Hf₅ZrC₆ (C2/m), neutral hafnium vacancy (site 1 of 3), 24-atom cell; optB88-vdW; density of states within about 0.4 eV of the Fermi level: 0.324 states/eV per atom
RuRhAgAl (F4̄3m), ruthenium-site iron, 1 in 8; LAK; density of states within about 0.4 eV of the Fermi level: 0.831 states/eV per atom; spin polarisation near the Fermi level: -28.70 %; net spin moment of the cell: 9.676 μB; largest spin moment on one atom: 3.336 μB